At the ωB97M-V//ωB97X-D3(BJ) level, the gas-phase dissociation ZrCp(NMe2)⁺ (rearranged) → Zr(NMe2)⁺ (rearranged) + Cp (remark: not checked against measurements) shows a dissociation energy at 0 K of 4.94 eV.

According to ωB97M-V//ωB97X-D3(BJ), F loss from SnF₂Cl₂⁺ to give SnFCl₂⁺ in the gas phase (remark: not checked against measurements) has a dissociation energy at 0 K of 1.67 eV.

According to ωB97M-V//ωB97X-D3(BJ), the gas-phase dissociation AlCl2(NH2)⁺ → AlCl(NH2) + Cl⁺ (remark: not checked against measurements) has a dissociation energy at 0 K of 8.26 eV.

At the ωB97M-V//ωB97X-D3(BJ) level, the gas-phase dissociation SnCl3(NHMe)⁺ → SnCl2(NHMe)⁺ + Cl (remark: not checked against measurements; the ion is at best metastable) shows a dissociation energy at 0 K of 2.58 eV.

At the ωB97M-V//ωB97X-D3(BJ) level, the gas-phase reaction SnH₂Cl⁻ → SnH₂⁻ + Cl (remark: not checked against measurements) shows a dissociation energy at 0 K of 4.26 eV.

At the ωB97M-V//ωB97X-D3(BJ) level, the gas-phase dissociation PhNO2⁺ → C6H4NO2⁺ (SMILES O=[N+]([O-])c1[c]cccc1) (rearranged) + H (parent molecule: nitrobenzene) (remark: not checked against measurements) shows a dissociation energy at 0 K of 2.70 eV.

At the ωB97M-V//ωB97X-D3(BJ) level, the gas-phase dissociation InH2(NHMe)⁺ → InH2⁺ + NHMe (remark: not checked against measurements) shows a dissociation energy at 0 K of 1.79 eV.

At the ωB97M-V//ωB97X-D3(BJ) level, the gas-phase dissociation SiMe2(OH)2⁺ → SiMe2(OH) + OH⁺ (remark: not checked against measurements) shows a dissociation energy at 0 K of 9.21 eV.

At the ωB97M-V//ωB97X-D3(BJ) level, the gas-phase dissociation Ga(CH2tBu)Cl2⁺ → Ga(CH2tBu)Cl⁺ + Cl (remark: not checked against measurements) shows a dissociation energy at 0 K of 1.44 eV.

At the ωB97M-V//ωB97X-D3(BJ) level, the reaction Ru(CO)₂(PF₃)⁺(g) → Ru(CO)₂⁺(g) + PF₃(g) (remark: not checked against measurements; far from the other functionals) shows a dissociation energy at 0 K of 1.63 eV.

At the ωB97M-V//ωB97X-D3(BJ) level, the gas-phase dissociation PO(OMe)2⁺ → PO(OMe) + OCH3⁺ (rearranged) (remark: not checked against measurements) shows a dissociation energy at 0 K of 1.64 eV.

At the ωB97M-V//ωB97X-D3(BJ) level, the gas-phase dissociation Mo(NtBu)(NH2)⁺ → Mo(NtBu) + NH2⁺ (remark: not checked against measurements; a ground state's spin is unsure) shows a dissociation energy at 0 K of 8.50 eV.

At the ωB97M-V//ωB97X-D3(BJ) level, the gas-phase dissociation WOBr4⁺ (rearranged) → WBr4 + O⁺ (remark: not checked against measurements) shows a dissociation energy at 0 K of 10.02 eV.

According to ωB97M-V//ωB97X-D3(BJ), the gas-phase dissociation IrCp(CO)(py)⁻ → Ir(CO)(py)⁻ + Cp (py: pyridine) (remark: not checked against measurements; a ground state's spin is unsure; spin-contaminated) has a dissociation energy at 0 K of 2.75 eV.

According to ωB97M-V//ωB97X-D3(BJ), the gas-phase dissociation NiCpF⁻ → NiF + Cp⁻ (remark: not checked against measurements; the double hybrid and the other functionals disagree) has a dissociation energy at 0 K of 3.00 eV.

At the ωB97M-V//ωB97X-D3(BJ) level, the gas-phase dissociation RhH2Cl⁺ (rearranged) → RhHCl⁺ (rearranged) + H (remark: not checked against measurements; unsure, as CCSD(T) disagrees; a ground state's spin is unsure) shows a dissociation energy at 0 K of 1.32 eV.